Calculated properties

We ran r2SCAN + spin-orbit coupling on intermetallic ScCo (space group Cmcm) and found that its magnetocrystalline anisotropy K is 0.0045 MJ/m³ and its MAE is 0.0010 meV per magnetic atom.
We ran r2SCAN + spin-orbit coupling on intermetallic SrFeZnGa2 (space group P4/mmm) and found that its magnetocrystalline anisotropy K is 0.031 MJ/m³ and its MAE is 0.020 meV per magnetic atom.
When MnIn(BF4)2 (space group P-3m1) is calculated with r2SCAN + spin-orbit coupling, the magnetocrystalline anisotropy K is -0.31 MJ/m³ and the MAE is -0.37 meV per magnetic atom.
When iron copper antimonide (FeCuSb) (space group C2/m) is calculated with r2SCAN + spin-orbit coupling, the magnetocrystalline anisotropy K is 0.72 MJ/m³ and the MAE is 0.22 meV per magnetic atom.
We ran r2SCAN + spin-orbit coupling on intermetallic Nb6MnGa2 (space group P-62m) and found that its magnetocrystalline anisotropy K is -0.15 MJ/m³ and its MAE is -0.14 meV per magnetic atom.
When iron gold scandium oxide (FeAu2ScO6) (space group C2/c) is calculated with r2SCAN + spin-orbit coupling, the magnetocrystalline anisotropy K is 0.11 MJ/m³ and the MAE is 0.084 meV per magnetic atom.
We ran r2SCAN + spin-orbit coupling on MoCr2Rh5 (space group I4/mmm) and found that its magnetocrystalline anisotropy K is 0.015 MJ/m³ and its MAE is 0.0053 meV per magnetic atom.
We ran r2SCAN + spin-orbit coupling on intermetallic Ti6NbZn (space group P4/mmm) and found that its magnetocrystalline anisotropy K is 0.076 MJ/m³, its MAE is 0.022 meV per magnetic atom, its μ₀H_K is 0.60 T, its magnetic hardness parameter is 0.97 and its theoretical (BH)_max is 20 kJ/m³.
We ran r2SCAN + spin-orbit coupling on intermetallic Rh2VIn (space group P4/mmm) and found that its magnetocrystalline anisotropy K is 0.099 MJ/m³ and its MAE is 0.037 meV per magnetic atom.
When intermetallic Ti4Nb2In (space group C2/m) is calculated with r2SCAN + spin-orbit coupling, the magnetocrystalline anisotropy K is 0.0026 MJ/m³ and the MAE is 0.0005 meV per magnetic atom.
We ran r2SCAN + spin-orbit coupling on Co6Zn2CN (space group P4/mmm) and found that its magnetocrystalline anisotropy K is 0.067 MJ/m³ and its MAE is 0.0071 meV per magnetic atom.
We ran r2SCAN + spin-orbit coupling on Mn2Co2GeSi (space group Pmc21) and found that its magnetocrystalline anisotropy K is 0.028 MJ/m³ and its MAE is 0.0033 meV per magnetic atom.
We ran r2SCAN + spin-orbit coupling on intermetallic Fe2Ni8Al (space group C2/m) and found that its magnetocrystalline anisotropy K is 0.17 MJ/m³, its MAE is 0.013 meV per magnetic atom, its μ₀H_K is 0.43 T, its magnetic hardness parameter is 0.46 and its theoretical (BH)_max is 195 kJ/m³.
We ran r2SCAN + spin-orbit coupling on Zr3Co2Ru (space group P4/mmm) and found that its magnetocrystalline anisotropy K is -0.025 MJ/m³ and its MAE is -0.0078 meV per magnetic atom.
We ran r2SCAN + spin-orbit coupling on calcium iron cobalt germanide (CaFeCoGe2) (space group I-4m2) and found that its magnetocrystalline anisotropy K is -0.025 MJ/m³ and its MAE is -0.0066 meV per magnetic atom.
We ran r2SCAN + spin-orbit coupling on intermetallic MgNiPd2 (space group P4/mmm) and found that its magnetocrystalline anisotropy K is -0.85 MJ/m³ and its MAE is -0.30 meV per magnetic atom.